Calculated properties

GeTe [Pca21] by HSE06 hybrid DFT → calculated min. direct gap 0.68 eV